Ti3V3Pt2 [R32] was studied in vdW-DF-cx, where its computed band gap equals 0.0 eV.
Al substituting for In in Nb3In [Pm-3n] (1 in 8) was studied in r2SCAN, where its substitution energy equals -0.7 eV.
An iridium-on-cobalt substitution in HfCo2Si2 [I4/mmm] (sublattice concentration 1/10) was studied in MACE-MPA-0 (machine-learned potential), where its substitution energy equals -0.2 eV.
Within r²SCAN+D4+SOC, InAu4Sb [P2/c] is found to have a density of states within about 0.4 eV of the Fermi level of 0.353 states/eV per atom.